Simulation summary

TiMo2PtS8 (P3m1); GFN1-xTB (tight binding) (remark: doubtful: it relaxed to a cell whose proportions differ from the given one's by over 8%); volume: 17.3 Å³ per atom